DFT results

compound	symmetry	case	method	remark	result	experiment
(001)-oriented body-centered cubic strontium surface	-	7.0 Å film	r2SCAN+rVV10	-	work function 2.66 eV	Sr (fcc, Fm-3m): work function 2.59 eV
HfZr3O8	I-42m	neutral O interstitial, 24-atom cell, from the pure elements	revPBE	doubtful: it includes the strain energy of another functional's geometry	defect formation energy 2.85 eV	-
Mg5Ge	R32	-	PBE	-	lattice constant a 5.431 Å; lattice constant c 15.15 Å	-
Mg2HfSiO6	R3	Ga_Hf center, 1 in 4	PBEsol	-	net spin moment of the cell 1 μB; largest spin moment on one atom 0.087 μB	-
(11-20)-oriented WAlN2 surface	P3m1	5.9 Å film	r²SCAN	doubtful: it includes the strain energy of another functional's geometry	surface energy 1.39 J/m²	-
ordered Ge0.5Si0.5C	R3m	neutral Cu_i center, 28-atom cell, from the pure elements	revTPSS	doubtful: it includes the strain energy of another functional's geometry	defect formation energy 3.99 eV	-
1T-platinum(IV) selenide	P-3m1	As_Se center, under +1.6% of biaxial strain in the (0001) plane, 1 in 18	PBE+D3(BJ)	-	density of states within about 0.4 eV of the Fermi level 0.244 states/eV per atom	-
InAlPAs	P3m1	Ga_Al center (site 1 of 3), 1 in 9	r²SCAN	-	lattice constant a 4.079 Å; lattice constant c 20.19 Å; mean distance from the doped site to its 4 nearest neighbours 2.463 Å; change in volume per atom -0.097 %	-